First-principles data

With transition-state theory on optB88-vdW//r2SCAN+rVV10 (no better than guessing on published processes), we obtain for the initial uptake of (2,4-dimethylpentadienyl)(ethylcyclopentadienyl)ruthenium after the inhibitor aniline (100 Pa; a layer with a one-molecule gap in each cell wherever it stays) on bare (100)-oriented TiN relative to amorphous Si3N4 with surface group densities of 4.3 nm⁻² for NH2 and 4.3 nm⁻² for NH (precursor pressure of 10 Pa) (remark: r2SCAN+rVV10 missed its lab check on sticking probabilities; first steps on ideal surfaces, not a film's selectivity; one patch of a glass that a learned potential made; the slab has a lower form; this approach missed its lab check on selectivity; uptake on Si3N4 may be too low; uptake on TiN(100) is rough) a base-10 logarithm of the TiN(100)-to-Si3N4 uptake rate ratio at 250 °C of -25.5 and a base-10 logarithm of the TiN(100)-to-Si3N4 uptake rate ratio at 350 °C of -22.4.